{"formula": "ZrS3 on SnS", "xc": "r²SCAN+rVV10 with HSE06 band edges", "conduction band offset ΔEc (positive if lower in SnS) [eV]": -1.52}
{"formula": "MoO3/BiOI heterobilayer", "xc": "r²SCAN+rVV10 with HSE06 band edges", "remark": "unreliable, as it has next to no gap", "conduction band offset ΔEc (positive if lower in BiOI) [eV]": -1.28}
{"formula": "CaFI on HfSSe", "xc": "r²SCAN+rVV10 with HSE06 band edges", "conduction band offset ΔEc (positive if lower in HfSSe) [eV]": 3.02}
{"formula": "Ca(OH)2/MoxW1−xS2 (x = 0.5) heterobilayer", "xc": "r²SCAN+rVV10 with HSE06 band edges", "conduction band offset ΔEc (positive if lower in Mo0.5W0.5S2) [eV]": 3.01}
{"formula": "WSeS on WTeS", "xc": "r²SCAN+rVV10 with HSE06 band edges", "conduction band offset ΔEc (positive if lower in WTeS) [eV]": 0.377}
{"formula": "HfS2 on MgAl2S4", "xc": "r²SCAN+rVV10 with HSE06 band edges", "conduction band offset ΔEc (positive if lower in MgAl2S4) [eV]": -1.95}
{"formula": "LaOCl/SbI3 heterobilayer", "xc": "r²SCAN+rVV10 with HSE06 band edges", "conduction band offset ΔEc (positive if lower in SbI3) [eV]": 1.87}
{"formula": "MoxW1−xTe2 (x = 0.25)/PtS2 heterobilayer", "xc": "r²SCAN+rVV10 with HSE06 band edges", "conduction band offset ΔEc (positive if lower in PtS2) [eV]": 0.556}
{"formula": "antimonene/HfSe2 heterobilayer", "xc": "r²SCAN+rVV10 with HSE06 band edges", "conduction band offset ΔEc (positive if lower in HfSe2) [eV]": 1.22}
{"formula": "arsenene/PtTe2 heterobilayer", "xc": "r²SCAN+rVV10 with HSE06 band edges", "conduction band offset ΔEc (positive if lower in PtTe2) [eV]": 0.304}
{"formula": "WSeTe/PdSe2 heterobilayer", "xc": "r²SCAN+rVV10 with HSE06 band edges", "conduction band offset ΔEc (positive if lower in PdSe2) [eV]": 0.418}
{"formula": "PbI2/WS2 heterobilayer", "xc": "r²SCAN+rVV10 with HSE06 band edges", "conduction band offset ΔEc (positive if lower in WS2) [eV]": -0.443}